Calculated properties

## otherwise H-covered diamond(111) surface, reaction F* + H* → HF(g) (recombinative desorption) at two neighbouring top atoms (C-F and C-H), lateral cell size 0.88 nm²
r2SCAN+rVV10 results
remark: a structure isn't fully relaxed
shift in the cell's dipole toward the vacuum after the step and purge of any gaseous product, referenced to the pre-step surface: 0.03 e Å

## hydroxylated α-Al2O3(0001), with 15.3 bridging OH per nm², reaction O-Zr(NEtMe)3* + H2O → O-Zr(NEtMe)2(OH)* + HNEtMe (co-reactant's ligand exchange; following O-H* + Zr(NEtMe)4 → O-Zr(NEtMe)3* + HNEtMe; the grafted Zr is bonded to one O and two OH of the surface), 1.37 nm² cell
r2SCAN+rVV10 results
remark: the saddle covers only part of the step
change in outward dipole moment per cell from the initial surface to the transition state: 0.27 e Å

## β-Si3N4(0001) terminated with 6.0 NH2 and 6.0 NH groups per nm², reaction Ta-N-H* + AlMe3 → Ta-N-AlMe2* + CH4 (next cycle's ligand exchange; following N-H* + TaCl5 → N-TaCl4* + HCl and then N-TaCl4* + NH3 → N-TaCl3(NH2)* + HCl and then N-TaCl3(NH2)* + NH3 → N-TaCl2(NH2)2* + HCl and then N-TaCl2(NH2)2* + NH3 → N-TaCl(NH2)3* + HCl and then N-TaCl(NH2)3* + NH3 → N-Ta(NH2)4* + HCl; the grafted Ta is bonded to one NH of the surface), lateral cell size 1.50 nm²
r2SCAN+rVV10 results
shift in the cell's dipole toward the vacuum after the step and purge of any gaseous product, referenced to the pre-step surface: -0.68 e Å

## Ge(111) surface with each topmost Ge atom bonded to one H atom, etch step F2(g) → F (on a further Ge) + F (on the site's neighbour Ge and the site's own Ge), with the surface's Ge-Ge (the named bond) parted (the first reaction of F2 near the Ge-Ge back bond of (*Ge)2GeF2; once the site has reacted with 1 HF), 1.25 nm² slab model
r2SCAN+rVV10 results
change Δp in the outward component of the cell's electric dipole moment from the starting surface to the final state with products adsorbed: -0.17 e Å